First-principles data

| formula | symmetry | case | method | remark | result |
|---|---|---|---|---|---|
| wurtzite ZnO doped with 8.33% Mn on the cation sites | - | stress-free, one Zn44Mn4O48 SQS, homogeneous ferroelectric reversal along the path through the layered-hexagonal nonpolar reference | DFT (LDA) | not checked against measurements; a structure has almost no gap, so the k-mesh may be too coarse | transition-state energy for polarization switching, relative to the initial polar state 115.3 meV per formula unit; energy of the polarization-reversed state with respect to the starting state, for a fixed dopant arrangement 0.0 meV per formula unit |
| SiHCl3 adsorbed on Si-terminated TaSi2(10-12) with 7.9 × 10¹⁴ atoms/cm² of predeposited Si | - | surface cell area 1.53 nm² | r²SCAN+rVV10//rev-vdW-DF2 | the same calculation in rev-vdW-DF2 missed its lab check on clean surfaces | E_ads (negative if bound) -0.48 eV |
| cubic ZrN | Fm-3m | randomly placed B atoms on N sites, 24% of N sites, equivalent to 12.0 per 100 total lattice sites | r²SCAN on PBEsol geometries | - | rough proportion of the projected density of states (PDOS) at the Fermi energy due to zirconium 77 %; rough proportion of the projected density of states (PDOS) at the Fermi energy due to nitrogen 16 %; rough proportion of the projected density of states (PDOS) at the Fermi energy due to boron 8 % |
| reaction Ir(EtCp)(cod)* → Ir(EtCp)* + cod* on Ir(111) precovered with 5.6 NH per nm² | - | 1.61 nm² cell, cod: 1,5-cyclooctadiene | harmonic transition-state theory on optB88-vdW//rev-vdW-DF2 | the same calculation in rev-vdW-DF2 missed its lab check on clean surfaces' barriers; the layer has a lower arrangement that the search missed; the search may have missed a lower arrangement of the layer; the path may rise further; only an estimate, as no saddle converged; may be too fast, as any rise to the separated fragments isn't counted; DFT didn't follow the whole path | log10 k_fwd (s⁻¹) at 200 °C -10.9; log10 k_fwd (s⁻¹) at 300 °C -6.6; log10 k_fwd (s⁻¹) at 400 °C -3.6; log10(reaction probability per collision from the gas) at 300 °C, site blocking by the layer ignored -13.5 |
| wurtzite GaN | - | Li_Ga–Ge_Ga pair, charge 0, spin 1/2, about Cs symmetry, nucleus: Ga with 4 N at 1.93 to 1.96 Å, 1.94 Å from the atom with the most spin, mean of 2 alike | PBEsol on HSE06 geometries | the isotropic part lacks core polarization | ⁶⁹Ga isotropic hyperfine coupling -67.9 MHz; dipolar hyperfine coupling T(⁶⁹Ga) (A∥ = A_iso + 2T) 1.83 MHz |
| 2H-AlN | - | Ti_Al–Ca_Al pair, ground-state configuration in each charge state | hybrid DFT (HSE06) | not checked against measurements | formation enthalpy change ΔHf of the defect (q = +1, EF = E_VBM) at -1.5% hydrostatic volumetric strain 293 meV; formation enthalpy change ΔHf of the defect (q = +1, EF = E_VBM) at +1.5% hydrostatic volumetric strain -287 meV; E_form(ε_biax = -2%) − E_form(ε_biax = 0), (001) plane, q = +1, EF = EV 490 meV; E_form(ε_biax = +2%) − E_form(ε_biax = 0), (001) plane, q = +1, EF = EV -531 meV; formation energy at -1% strain under [100] uniaxial stress relative to the unstrained crystal, charge state +1, energetically most favourable orientation, Fermi level at the valence band maximum 76 meV; formation energy at +1% strain under [100] uniaxial stress relative to the unstrained crystal, charge state +1, energetically most favourable orientation, Fermi level at the valence band maximum -106 meV |
| hydroxylated wurtzite ZnO(0001) slab carrying 5.6 bridging OH groups per square nanometer | - | band of the bend of OH bonded to Zn (one mode per cell) at the reacting site after the step O-H* + HfCl4 → O-HfCl3* + HCl, cell area 1.1 nm² | r²SCAN+rVV10 | not checked against measurements; the slab has an unscreened polarization field; the product may have lower forms | absolute IR intensity A per cell (E-field perpendicular to the surface) 7.0 km/mol |
| N2H4(ads) on Rh(100) | - | - | RPBE//rev-vdW-DF2 | the same calculation in rev-vdW-DF2 missed its lab check on binding energies | adsorption Gibbs free energy ΔG_ads(T, p) at T = 200 °C and p = 10 Pa, harmonic approximation 0.54 eV; adsorption Gibbs free energy ΔG_ads(T, p) at T = 300 °C and p = 10 Pa, harmonic approximation 0.79 eV; adsorption Gibbs free energy ΔG_ads(T, p) at T = 400 °C and p = 10 Pa, harmonic approximation 1.05 eV |